Simulation summary

With rev-vdW-DF2, we obtain for the reaction AlFI$_{3}$* → AlFI$_{2}$* + I* on Al-terminated D023-ZrAl$_{3}$(110) a Al-I distance in the transition state (breaking bond) of 2.70 Å, a magnitude of the transition state's imaginary frequency (rigid slab) of 66 cm-1, a net Bader charge on the adsorbate in the transition state of -1.01 e and a zero-point correction to the forward barrier of -0.02 eV.
With rev-vdW-DF2, we obtain for the reaction AlClI2* → AlClI* + I* on Al/Cu-terminated η2-CuAl(001) (axes b < c < a) a Al-I distance in the transition state (breaking bond) of 3.92 Å, a magnitude of the transition state's imaginary frequency (rigid slab) of 23 cm-1, a net Bader charge on the adsorbate in the transition state of -0.55 e and a zero-point correction to the forward barrier of -0.01 eV.